DFT results

Calculations on HfOS in P213 with DFT (r2SCAN) (remark: without LO-TO splitting) yield a maximum zone-center phonon frequency (no LO-TO splitting) of 599 cm^-1.

With DFT (r2SCAN), we obtain for Ca2Pd2Bi in P4/mbm a cell volume per atom of 23.1 Å³/atom.

Calculations on Tl3MnO4 in P63, no. 173 with DFT (r2SCAN) yield a ρ of 7.26 g/cm3, a decomposition energy (negative if stable) of -12 meV atom⁻¹ and a cohesive energy of 3.83 eV per atom.

Calculations on O3-NaScO2 in R-3m, no. 166 (temperature: 300, bands: hse06, carriers: electrons, doping: 19) with AMSET (r2SCAN's bands fitted to HSE06's, without spin-orbit coupling) yield a Seebeck coefficient calculated with AMSET at 300 K and an electron concentration of 10¹⁹ cm⁻³ of -366 μV/K, an n-type PF_max at 300 K calculated with AMSET of 21.9 μW/(cm K²), an n-type PF_max at 300 K (AMSET, best axis) of 25.4 μW/(cm K²), a best-to-worst-axis S²σ ratio at 300 K from AMSET, at the electron concentration that maximizes the best-axis S²σ of 1.7 and a zT_max (n-type, 300 K, assumed κ_lat) of 0.47.

With ensemble Monte Carlo (on r2SCAN's valleys corrected by HSE06), we obtain for InAsSe in Pnma a drop in electron drift velocity from its peak to its value at twice the peak field of 20 %, a peak drift velocity vp of electrons of 1.13 10⁷ cm/s, a field required for 90% of maximum electron velocity of 21 kV/cm, an electron mobility parallel to the electric field (Monte Carlo) of 670 cm2/V·s, an ensemble-averaged electron energy at a field strength of 100 kV/cm of 0.574 eV and an average electron transit velocity for the first 50 nm traveled in a 100 kV/cm field of 2.20 10⁷ cm/s.

Calculations on GaAl4Sb5 in Imm2 with DFT (r2SCAN) yield a maximum directional lattice thermal conductivity at 300 K from the Boltzmann transport equation with r2SCAN of 42.77 W m⁻¹ K⁻¹ and a lattice thermal conductivity enhancement on isotopic purification at 300 K (r2SCAN) of 2.2 %.

Calculations on Hf2RhAu3 in P4mm with DFT (r2SCAN) yield a bulk elastic modulus of 180 GPa.

Calculations on Ti2VW in Fm-3m with DFT (r2SCAN) yield a cell volume per atom of 15.9 Å³/atom.

With DFT (r2SCAN), we obtain for the (110) surface of chalcopyrite ZnSnP2 in I-42d a surface energy σ of 0.83 J/m^2.

With Meep, on r2SCAN with the gap of HSE06, we obtain for Sr3VO6 in Cmc21, no. 36 a wire-grid polarizer extinction ratio at 365 nm of 0.1 dB and a transmission of the wire grid at 365 nm of 95 %.

Calculations on Ga3O3N in R-3m, no. 166 (temperature: 300) with hybrid DFT (HSE06) yield a lattice thermal cond. κ_latt ∥ c (T = 300 K, HSE06, Boltzmann eq.) of 14.49 W m⁻¹ K⁻¹.

With Boltzmann equation in the hybrid HSE06, we obtain for pyrophanite (MnTiO3) in R-3 (temperature: 300) (remark: without scattering by spins) an average lattice thermal conductivity at 300 K from the Boltzmann transport equation (HSE06) of 7.06 W m⁻¹ K⁻¹, a lowest principal lattice thermal conductivity (LTC) at 300 K from an HSE06 phonon BTE calculation of 6.32 W m⁻¹ K⁻¹ and a max/min LTC anisotropy at 300 K (DFT-HSE06 + BTE) of 1.18.

When Ba3(AsO4)2 (R-3m) is measured, the density is 5.6 g/cm³ (trigonal). With DFT (r2SCAN), we obtain for Ba3(AsO4)2 in R-3m, no. 166 a ρ of 5.57 g/cm3, a decomposition energy (negative if stable) of -171 meV atom⁻¹ and a cohesive energy of 5.18 eV per atom.

Calculations on CuGa2AsS2 in I-4m2, no. 119 with AMSET without the carriers' screening of phonons (r2SCAN's bands fitted to HSE06's, with spin-orbit coupling) yield a Fröhlich scattering fraction for electrons in the impurity-free crystal at 600 K of 95 %, a best-to-worst-axis S²σ ratio at 600 K from AMSET, at the electron concentration that maximizes the best-axis S²σ of 1.2, an n-type PF_max at 600 K (AMSET, best axis) of 8.6 μW/(cm K²), an AMSET n-type conductivity at 600 K for n = 10¹⁹ cm⁻³ of 261 S/cm and an electron mobility at n = 10¹⁹ cm⁻³ and 600 K (AMSET) of 163 cm2/V·s.

With DFT (r2SCAN), we obtain for Ag2HfTe3 in C2/m, no. 12 a lattice thermal conductivity along the most conductive direction at 300 K (r2SCAN) of 1.02 W m⁻¹ K⁻¹.

With DFT (r2SCAN), we obtain for Li2CuCoO4(1 1 0) surface in Imma, no. 74 an IP of 4.98 eV.